First-principles data

With PBEsol on r²SCAN+rVV10 geometries, we obtain for a free-standing (100) slab of polar orthorhombic (Pca21) HfO2 with 6 cation layers (Ps ∥ c, 1×2 cell, bare, 1 substitutional Zr on the Hf site per 51 Å² cell, dopants in the subsurface (second) cation layer) (remark: not checked against measurements) a solution energy (taking up monoclinic ZrO2 and giving off monoclinic HfO2) of -0.028 eV per Zr and a change on doping in the vacuum-level step (face near the dopants minus far face) of -0.04 eV.